Within N12, a (100)-oriented surface of Pt2Ni intermetallic (I4/mmm) (film thickness 4.1 Å) is found to have a work function of 4.71 eV.
Within PBEsol+D3(BJ), a (110)-oriented surface of lithium copper silicide (LiCu2Si) (Fm-3m) (film thickness 8.0 Å) (remark: doubtful: it includes the strain energy of another functional's geometry) is found to have a surface energy of 1.96 J/m².
Within DFT-PBEsol, the (100) surface of FeCoPt4Ni2 (I4/mmm) (7.6 Å film) is found to have a density of states within about 0.2 eV of the Fermi level of 1.390 states/eV per atom, a spin polarisation near the Fermi level of -44.08 % and a largest spin moment on one atom of 3.143 μB.
A neutral H interstitial (H_i) in BWO (Bi2WO6) (P4_2/mnm) (supercell size: 36 atoms) was studied in r2SCAN+D3(BJ), where its net spin moment of the cell equals 1 μB and its largest spin moment on one atom equals 0.751 μB.
Within DFT-PBEsol, a (110)-oriented surface of TaNi2Al3 intermetallic (P4/mmm) (film thickness 8.1 Å) is found to have a surface energy of 2.03 J/m².
Within HSEsol, a neutral missing Zr atom (v_Zr) (site 2 of 2) in Hf3Zr2Se6Te4 (P3m1) (supercell size: 45 atoms) is found to have a density of states within about 0.4 eV of the Fermi level of 0.106 states/eV per atom.
Within DFT (r2SCAN), a (11-20)-oriented surface of magnesium mercury zinc sulfide (MgHgZn2S4) (R3m) (film thickness 5.9 Å) is found to have a surface energy of 0.45 J/m².
Within optB86b-vdW, a (110)-oriented surface of aluminium (Al) (I4/mmm) (film thickness 22.0 Å) (remark: doubtful: it includes the strain energy of another functional's geometry) is found to have a surface energy of 1.11 J/m². In the lab, Al (phase not stated) shows a mean surface energy of 1.08 J/m² (at melting point).